- baddeleyite-type HfO2, La_Hf-S_O complex: HSE (remark: the host may rearrange around La_Hf–S_O(+3); a level of La_Hf–S_O may be missing) metastable transition level above valence band (+4/+3) 0.49 eV, metastable transition level below conduction band (+4/+3) 5.20 eV, metastable transition level above valence band (+3/+2) 2.20 eV, metastable transition level below conduction band (+3/+2) 3.48 eV
- m-ZrO2, C_O-Ga_Zr complex: r²SCAN metastable transition level above valence band (+4/+3) 0.41 eV, metastable transition level above valence band (+1/0) 2.72 eV, metastable transition level above valence band (0/-1) 2.84 eV, metastable transition level above valence band (-1/-2) 2.58 eV, metastable transition level above valence band (-2/-3) 2.57 eV
- ordered Hf0.5Zr0.5O2 (#7), Ti_Hf-H_i complex, ordered alloy structure: r²SCAN metastable transition level above valence band (0/-1) 3.44 eV, metastable transition level above valence band (-1/-2) 3.43 eV